Calculated properties

Calculations on a 2D slab of GeSSe (both in-plane lattice constants changed by +2%) with PBE+D3(BJ)-ATM+SOC yield an E(ε) − E(0) of 8.912 meV atom⁻¹ and a mean in-plane stress (σ_xx + σ_yy)/2 (negative in compression) of 1.914 N/m.

Calculations on In2GaAsSb2 (P3m1, trigonal) ([1-100] axis strained uniaxially by -1%) with optB88-vdW yield an E(ε) − E(0) of 0.441 meV atom⁻¹ and a σ_uniaxial (tensile > 0) of -0.512 GPa.

Calculations on CoSbO4 (I-4m2, tetragonal) (ε_biax = +1.6% in the (100) plane, all other strains zero) with SevenNet-l3i5 (machine-learned potential) yield an E(ε) − E(0) of 4.791 meV atom⁻¹ and an average in-plane stress (σ_xx + σ_yy)/2 (tensile > 0) of 3.689 GPa.

With DFT (PBE), we obtain for ScAlN2 (P4/mmm) (+2% biaxial strain in the (110) plane, other dimensions held) an E(ε) − E(0) of 11.75 meV atom⁻¹ and an average in-plane stress (σ_xx + σ_yy)/2 (tensile > 0) of 8.952 GPa.

Calculations on In2Ga2NAs3 (Pm, monoclinic) (ε_biax = +1% in the (100) plane, all other strains zero) with DFT-LDA yield an E(ε) − E(0) of 2.307 meV atom⁻¹ and an average in-plane stress (σ_xx + σ_yy)/2 (tensile > 0) of 1.691 GPa.

Calculations on Ba3ZrTi2O9 (Pmm2, orthorhombic) (+3.6% (001) biaxial strain) with rigid-ion Morse (force field) (remark: doubtful) yield an E(ε) − E(0) of 30.21 meV atom⁻¹ and an average in-plane stress (σ_xx + σ_yy)/2 (tensile > 0) of 9.239 GPa.

With EAM (force field), we obtain for WMo2 (Fmmm, orthorhombic) (uniaxially strained by +4.5% along [001], zero transverse strain) an E(ε) − E(0) of 42.52 meV atom⁻¹ and a σ_uniaxial (tensile > 0) of 18.42 GPa.

With PET-OMAD-S (machine-learned potential), we obtain for wurtzite GaP ([1-100] axis strained uniaxially by +0.5%) an E(ε) − E(0) of 0.194 meV atom⁻¹ and a σ_uniaxial (tensile > 0) of 0.604 GPa.

Calculations on sinoite (Si2N2O) ([010] axis strained uniaxially by +1%) with DFT (PBE) yield an E(ε) − E(0) of 0.769 meV atom⁻¹ and a σ_uniaxial (tensile > 0) of 2.209 GPa.

Calculations on SrHfO3 (P4/mbm) (+1.5% uniaxial strain along [110], other dimensions held) with CHGNet 0.3.0+D3(BJ) (machine-learned potential) yield an E(ε) − E(0) of 2.551 meV atom⁻¹ and a σ_uniaxial (tensile > 0) of 3.906 GPa.

With SevenNet-l3i5 (machine-learned potential), we obtain for yellow-phase CsPbI3 (+2.4% [001]/[010] shear strain) an E(ε) − E(0) of 0.345 meV atom⁻¹ and a τ of 0.095 GPa.

Calculations on FeCoNiAl (P4mm) (+3% shear strain between [100] and [001]) with EAM (force field) yield an E(ε) − E(0) of 3.069 meV atom⁻¹ and a τ of 2.655 GPa.

With PET-OMat-S (machine-learned potential), we obtain for Zn4S2SeTe (P3m1, trigonal) (uniaxially strained by +4.5% along [0001], zero transverse strain) an E(ε) − E(0) of 15.44 meV atom⁻¹ and a σ_uniaxial (tensile > 0) of 4.548 GPa.

With PET-OMat-S (machine-learned potential), we obtain for InGa4AlN6 (Cm, monoclinic) (-2% (010) biaxial strain) an E(ε) − E(0) of 10.24 meV atom⁻¹ and an average in-plane stress (σ_xx + σ_yy)/2 (tensile > 0) of -6.810 GPa.

With DFT (PBE), we obtain for a 2D slab of HfSSe (both in-plane lattice constants changed by +1.6%) an E(ε) − E(0) of 5.512 meV atom⁻¹ and a mean in-plane stress (σ_xx + σ_yy)/2 (negative in compression) of 1.353 N/m.

Calculations on Li2CdSiTe4 (I-4, tetragonal) (+2.25% [100]/[001] shear strain) with HSE06 hybrid DFT (remark: doubtful: it includes the strain energy of another functional's geometry) yield an E(ε) − E(0) of 0.849 meV atom⁻¹.